Computed values

Task: estimate the r2SCAN+rVV10 result for an isolated W atom adsorbed at the B-type ledge of Mg(0001) (triangular microfacet geometry) (remark: the adatom is metastable, as it's lower once it enters or rearranges the surface; functionals disagree on its spin).
Answer: total-energy difference, adatom at the base of the step minus adatom on the terrace -1.115 eV

Q: What does RPBE//rev-vdW-DF2 give for the reaction Al(C2H5)2(dmap)* → Al(C2H5)(dmap)* + C2H5* on Al-terminated NiAl(100) (dmap: 1-dimethylamino-2-propoxide) (remark: this method puts whole depositions too far uphill)?
A: The reaction energy with each species adsorbed separately is -0.97 eV.